formula	space group	case	measured	functional	result
intermetallic CrPt	P4/mmm, No. 123	no spin	-	DFT (PBE)	mass density 15.07 g/cm3; cohesive energy per atom 4.94 eV/atom; density of states at the Fermi level 1.47 per eV per atom
lutetium cobalt hafnium oxide Lu₂CoHfO₆	P2₁/c, No. 14	-	-	r2SCAN+U	mass density 9.53 g/cm3; formation energy ΔE_cp relative to the most competing phases 62 meV atom⁻¹
intermetallic Nb₂Ni₃CdSn₃	Imm2, No. 44	-	-	r2SCAN meta-GGA	mass density 8.42 g/cm3; formation energy ΔE_cp relative to the most competing phases 0 meV atom⁻¹; cohesive energy per atom 4.44 eV/atom
rubidium thallium selenide RbTlSe₂	I4/mcm, No. 140	-	-	r2SCAN+rVV10	mass density 6.10 g/cm3; cohesive energy per atom 2.96 eV/atom
manganese nickel phosphide MnNiP	P6̄2m, No. 189	-	-	r2SCAN meta-GGA	mass density 6.79 g/cm3; formation energy ΔE_cp relative to the most competing phases -56 meV atom⁻¹; cohesive energy per atom 4.39 eV/atom; density of states at the Fermi level 0.26 per eV per atom
barium copper arsenide BaCuAs	P6₃/mmc, No. 194	-	-	r2SCAN meta-GGA	mass density 6.08 g/cm3; formation energy ΔE_cp relative to the most competing phases -38 meV atom⁻¹; cohesive energy per atom 3.84 eV/atom; density of states at the Fermi level 0.06 per eV per atom
Fe2O3	Pbca	-	Fe2O3 (α (hematite), R-3c): density 5.26 g/cm³	r2SCAN+U	mass density 5.30 g/cm3; formation energy ΔE_cp relative to the most competing phases 32 meV atom⁻¹
cobalt iron oxide CoFe₄O₈	R3m, No. 160	-	-	r2SCAN+U	mass density 4.81 g/cm3; formation energy ΔE_cp relative to the most competing phases 129 meV atom⁻¹
yttrium vanadium oxide Y₂VO₅	C2/c, No. 15	-	-	r2SCAN+U	mass density 4.56 g/cm3; formation energy ΔE_cp relative to the most competing phases 68 meV atom⁻¹
B33 nickel titanium	-	-	TiNi (phase not stated): density 6.5 g/cm³ (296 K, Nitinol 55, 55 wt% Ni)	DFT (PBE)	mass density 6.39 g/cm3; formation energy ΔE_cp relative to the most competing phases -21 meV atom⁻¹; cohesive energy per atom 5.43 eV/atom; density of states at the Fermi level 0.52 per eV per atom
molybdenum sulfide Mo₃S₄	P1̄, No. 2	-	Mo3S4 (R-3): density 5.2 g/cm³ (X-ray density from lattice parameters)	r2SCAN meta-GGA	mass density 6.07 g/cm3; formation energy ΔE_cp relative to the most competing phases 80 meV atom⁻¹; cohesive energy per atom 4.86 eV/atom; density of states at the Fermi level 0.36 per eV per atom
RbNi2S3	R-3m	-	-	r2SCAN meta-GGA	mass density 3.88 g/cm3; formation energy ΔE_cp relative to the most competing phases 13 meV atom⁻¹; cohesive energy per atom 3.91 eV/atom
intermetallic HfPdAl	Pnma, No. 62	-	-	r2SCAN meta-GGA	mass density 9.96 g/cm3; formation energy ΔE_cp relative to the most competing phases 50 meV atom⁻¹; cohesive energy per atom 5.40 eV/atom; density of states at the Fermi level 0.56 per eV per atom
rubidium lithium beryllium oxide RbLi₃BeO₃	Cmmm, No. 65	-	-	r2SCAN meta-GGA	mass density 3.24 g/cm3; formation energy ΔE_cp relative to the most competing phases 33 meV atom⁻¹; cohesive energy per atom 4.30 eV/atom
lithium magnesium titanium oxide Li₂MgTiO₄	I4̄m2, No. 119	-	-	r2SCAN meta-GGA	mass density 3.51 g/cm3; formation energy ΔE_cp relative to the most competing phases 28 meV atom⁻¹; cohesive energy per atom 5.48 eV/atom
Y3CoAl3Ge2	P-62m	-	-	r2SCAN meta-GGA	mass density 5.31 g/cm3; formation energy ΔE_cp relative to the most competing phases -11 meV atom⁻¹; cohesive energy per atom 4.73 eV/atom; density of states at the Fermi level 0.27 per eV per atom